## Ba2V2O7 in C2/m
PBEsol results
cell volume per atom: 18 A^3/atom

## Zr6Cu2PN in C2/m
PET-OMAD-S (machine-learned potential) results
cell volume per atom: 18 A^3/atom

## La2BiSbO4Te2 in Amm2
PBEsol results
cell volume per atom: 20 A^3/atom

## Ag4TaNb3O12 in Im-3m
PBEsol results
cell volume per atom: 12 A^3/atom

## Mn3V2PtC2 in Cm
PBEsol results
cell volume per atom: 10 A^3/atom

## Ba3As2O2Se6 in P-3m1
MS1 results
cell volume per atom: 30 A^3/atom

## MgHgZn2Te3Se in Cm
HSE06 results
cell volume per atom: 30 A^3/atom

## MnCoRh2Al4 in I4mm
MACE-MPA-0 (machine-learned potential) results
cell volume per atom: 13 A^3/atom

## V4TiNbGa4 in P4/m
PET-MAD-S 1.6 (machine-learned potential) results
cell volume per atom: 15 A^3/atom

## SrMgGe in Pnma
r2SCAN+D3(BJ) results
cell volume per atom: 25 A^3/atom

## Pt12SnPb3 in Im-3m
PET-OMAD-S (machine-learned potential) results
cell volume per atom: 17 A^3/atom

## KVSe2 in P63/mmc
MACE-MPA-0+D3(BJ) (machine-learned potential) results
cell volume per atom: 22 A^3/atom

## Mg3TiRh4 in P4/mmm
r2SCAN results
cell volume per atom: 15 A^3/atom

## Cu2SiTe3 in Cc
HSE06 results
cell volume per atom: 26 A^3/atom

## antiperovskite Sr3SnO in Pm-3m
PBE0 results
cell volume per atom: 27 A^3/atom

## Ga2Mg5Bi in I4/mmm
PBEsol results
cell volume per atom: 21 A^3/atom